crystal  symmetry  case  functional  remark  result  experimental value
HfLi2Au2Hg  Cm  -  PBEsol  doubtful: the cell and its end members may not have kept one structure  ΔE_mix vs. C2/m HfAu4Hg and C2/m HfLi4Hg -221.2 meV/atom  -
ordered Sr0.5Ca0.5Ga2  F-43m  Sr_Ca^{×}, periodic cell with 48 atoms  PBEsol  doubtful  density of states N(E) averaged over approximately E_F ± 0.4 eV 0.534 states/eV per atom  -
Fe3Pt  P63/mmc  (10-10) surface, 11.2 Å film  MEAM (force field)  -  E_surf 2.41 J/m²  -
ZnTe  P42/mnm  (100) surface, 7.4 Å film  r²SCAN+SOC  -  ionization potential (IP) 5.15 eV  ZnTe (cubic): ionisation energy = 5.76 eV (298 K, photoelectric threshold)